First-principles data

crystal, symmetry, method, result
In5As2Sb3, Cm, GGA-PBEsol, shear modulus (Hill average) 22.46 GPa; Young's modulus (Hill average) 58.14 GPa; Poisson's ratio (Hill average) 0.294; Vickers hardness (empirical estimate) 3.392 GPa; longitudinal speed of sound in a polycrystal 3.688 km/s; transverse speed of sound in a polycrystal 1.991 km/s
Sr2CaPdAl3Ge2, Amm2, MACE-MPA-0 (machine-learned potential), shear modulus (Hill average) 28.33 GPa; Young's modulus (Hill average) 71.65 GPa; highest zone-centre vibration of the computed cell 248.8 cm⁻¹; energy of mixing from Ca3PdAl3Ge2 and Sr3PdAl3Ge2 in the P-62m structure 4.223 meV/atom; Poisson's ratio (Hill average) 0.265; longitudinal speed of sound in a polycrystal 4.460 km/s
Rh2 Sc7 Se2, Imm2, PET-OMat-S (machine-learned potential), shear modulus (Hill average) 35.17 GPa; Young's modulus (Hill average) 92.17 GPa; Poisson's ratio (Hill average) 0.310; longitudinal speed of sound in a polycrystal 5.061 km/s; transverse speed of sound in a polycrystal 2.654 km/s; elastic Debye temperature 322.9 K
ordered W1.5Mo0.5TaAl, Pm, EAM (force field), shear modulus (Hill average) 93.01 GPa; Young's modulus (Hill average) 246.4 GPa; highest zone-centre vibration of the computed cell 284.6 cm⁻¹; energy of mixing from W3Mo3Al2 and W3Ta3Al2 in the Pmm2 structure -6.735 meV/atom; Poisson's ratio (Hill average) 0.325; longitudinal speed of sound in a polycrystal 5.283 km/s
Ca1 Cs1 I1 O6 Sr1, R3, r²SCAN, shear modulus (Hill average) 27.82 GPa; Young's modulus (Hill average) 73.95 GPa; elastic constant C11 118.2 GPa; elastic constant C12 58.08 GPa; elastic constant C13 47.95 GPa; elastic constant C33 106.6 GPa
Cr6 Ti7, R-3m, PET-OMat-S (machine-learned potential), shear modulus (Hill average) 33.08 GPa; Young's modulus (Hill average) 92.32 GPa; elastic constant C11 208.8 GPa; elastic constant C12 143.4 GPa; elastic constant C13 107.7 GPa; elastic constant C33 196.8 GPa
Mo3 Ti1, Immm, PET-MAD-S 1.6 (machine-learned potential), shear modulus (Hill average) 78.18 GPa; Young's modulus (Hill average) 204.3 GPa; Poisson's ratio (Hill average) 0.307; longitudinal speed of sound in a polycrystal 5.648 km/s; transverse speed of sound in a polycrystal 2.981 km/s; elastic Debye temperature 395.0 K
Ca3 Hg2 P4, C2/m, PET-OMAD-S (machine-learned potential), shear modulus (Hill average) 31.07 GPa; Young's modulus (Hill average) 78.70 GPa; highest zone-centre vibration of the computed cell 401.6 cm⁻¹; Poisson's ratio (Hill average) 0.267; longitudinal speed of sound in a polycrystal 4.183 km/s; transverse speed of sound in a polycrystal 2.360 km/s